First-principles data

| Formula | Space group | System | Method | Remark | Result |
|---|---|---|---|---|---|
| Hf5Ti2C7 | P-1 | neutral Ti-on-Hf antisite (site 1 of 3), 42-atom cell | LDA | - | mean density of states in a window of roughly ±0.4 eV centred on E_F 0.161 states/eV per atom |
| YLu2AlLa12O4 | Pmm2 | - | HSE12s | - | mean density of states in a window of roughly ±0.4 eV centred on E_F 0.758 states/eV per atom |
| VWCr₂ | #123 | - | r²SCAN+SOC | - | mean density of states in a window of roughly ±0.4 eV centred on E_F 0.592 states/eV per atom |
| Ru2IrRhCo3 | Pm | - | PBEsol | - | mean density of states in a window of roughly ±0.4 eV centred on E_F 1.232 states/eV per atom; spin polarisation near the Fermi level -20.38 %; maximum atom-resolved spin moment 1.794 Bohr magnetons; energy of mixing ΔE_mix (reference states: Ru₂Rh₂Co₃ and Ru₂Ir₂Co₃, both in space group R3m) -2.302 meV/atom |
| Nb₄Mo₅ | #139 | - | WC | - | mean density of states in a window of roughly ±0.4 eV centred on E_F 0.609 states/eV per atom |
| W₃Mo₃Pt₂ | #115 | neutral platinum vacancy (V_Pt) (next to 4 Mo and 8 W), supercell size: 32 atoms | PBEsol | - | mean density of states in a window of roughly ±0.4 eV centred on E_F 0.858 states/eV per atom |
| Ni₂PO₅ | #70 | sulfur incorporated on the phosphorus sublattice (S_P), 1 in every 4 substituted | HSE06 | doubtful: the cell isn't fully relaxed | mean density of states in a window of roughly ±0.4 eV centred on E_F 0.003 states/eV per atom; net μ_spin per cell 1 Bohr magnetons; maximum atom-resolved spin moment 1.762 Bohr magnetons |
| Hf₃Zr₃Ti₂N₈ | #8 | neutral zirconium vacancy (V_Zr) (site 2 of 3), supercell size: 48 atoms | HSEsol | - | mean density of states in a window of roughly ±0.4 eV centred on E_F 0.251 states/eV per atom |